SrSn(PO4)2 in C2/c | r2SCAN | electron Frohlich coupling: 3.15 | electron polaron binding: 182 meV | electron polaron mass: 1.3 m_e | hole Frohlich coupling: 6.05 | mean longitudinal polar phonon: 55 meV